Calculated properties

amorphous InGaZnO<sub>4</sub> with a low mass density of 5.53 g cm⁻³, Ga atom (neighbours O at 1.86, 1.86 and 1.89 Å; nearest metal Zn at 3.18 Å; 1.78 Å from the defect) with the most spin in its sphere at an O vacancy (charge +1; the missing O was bonded to 2 In and 1 Ga; nearest metals Ga at 1.8 Å, In at 2.4 Å, In at 3.0 Å, Zn at 3.1 Å and In at 3.4 Å) / HSE06 on r2SCAN geometries (remark: not checked against measurements; a learned potential made the glass; it may ionize in a larger cell; this method's Ga and In couplings were 30 to 70% too small in two measured radicals; the isotropic part lacks core polarization; this form is never the stable one in HSE06) / isotropic hyperfine parameter for ⁶⁹Ga 2448 MHz / principal ⁶⁹Ga hyperfine coupling constant of smallest magnitude 2382 MHz / principal value of A(⁶⁹Ga) with the second-largest magnitude 2385 MHz / principal ⁶⁹Ga hyperfine coupling constant of largest magnitude 2577 MHz
fluorinated monoclinic ZrO2(-111), with 18.0 F per nm², reaction Zr(C2H5)3* + F* + Zn(C2H5)2(g) → Zr(C2H5)4* + ZnF(C2H5)(g) at a top Zr atom (originally bonded to already come out onto the surface, 6.4 Å from its site, and has 6 F), in a rebuilt form of the surface, 1.33 nm² cell / RPBE//r2SCAN+rVV10 (remark: not checked against measurements; includes a rearrangement of the surface; the surface has many rebuilt forms, and lower ones may exist; the surface is metastable, as it has a lower form) / ΔE of ligand uptake 1.71 eV